First-principles data

DFT (LDA) run on Ca4Sb2N in I4/mmm, (100) surface, 4.7 Å film finished: WF = 4.10 eV
DFT-HSE06 run on Ti2Co in Fd-3m, Zr substituting for Ti (6-fold site), 1 in 16 finished: substitutional energy = 0.23 eV
SevenNet-l3i5 (machine-learned potential) run on Y3IrO in Cmcm, #63 finished: V/N = 20.2 Å^3/atom
HSE12s run on Fe3C-type Pt3Si, Cu dopant on a Pt site (site 2 of 2), 1 in 24 finished: DOS within ~0.4 eV of E_F = 0.226 states/eV per atom